Simulation summary

amorphous InGaZnO4, O atom (bonded to 3 In and 1 Zn; 3.69 Å from the defect) at interstitial H (charge -1; as a hydroxyl; nearest metals Ga at 2.4 Å, Zn at 2.6 Å, In at 2.8 Å, Ga at 3.1 Å and Zn at 3.3 Å)
functional: HSE06 on r²SCAN geometries
remark: such values missed their lab check; a learned potential made the glass; metals trap two of the electrons, and in HSE06 such forms are almost never as stable as charge +1; includes a lasting rearrangement of the glass
C_Q(¹⁷O): -1.53 MHz